BaAgSn (Imm2) by PET-OMat-S (machine-learned potential) => bulk modulus B0 36 GPa
Mo1 N4 Ta2 W1 (Amm2) by PET-OMat-S (machine-learned potential) => bulk modulus B0 350 GPa
Ta5 V1 (P-3m1) by hybrid DFT (HSE06) => bulk modulus B0 202 GPa
Al2 Ba1 O6 Ti1 (R-3) by rigid-ion Morse (force field) => bulk modulus B0 97 GPa